Within LDA, orthorhombic intermetallic YScPd$_{4}$Cu$_{2}$ in Cmmm (remark: doubtful: it includes the strain energy of another functional's geometry) is found to have an energy of mixing from ScPd2Cu and YPd2Cu in the I4/mmm structure of 8.724 meV/atom.